Computed values

Compound, Symmetry, System, Method, Remark, Formation energy [eV per atom]
BaCdAsF, P4/nmm, -, r2SCAN meta-GGA, doubtful: it includes the strain energy of another functional's geometry, -2.10
RuPt, R-3m, -, DFT (PBEsol), -, 0.09
Ag4Al3GaTe8, P1, -, r2SCAN-L, doubtful: it includes the strain energy of another functional's geometry, -0.35
CdSnS2, P63mc, -, r2SCAN+SOC, doubtful: it includes the strain energy of another functional's geometry, -0.53
BaLaZn4, P6/mmm, -, PET-OMAD-S (machine-learned potential), -, -0.26
InSbO3, R-3, "2D sheet, 1 monolayer", PBEsol+D3, doubtful: it includes the strain energy of another functional's geometry, -1.34
Cs2RbNbOF5, I4mm, -, r2SCAN+D3(BJ)-ATM, -, -3.04
MnGeS4, C2/m, "sheet, 1 layer", HSE06 hybrid DFT, doubtful: it includes the strain energy of another functional's geometry, -0.40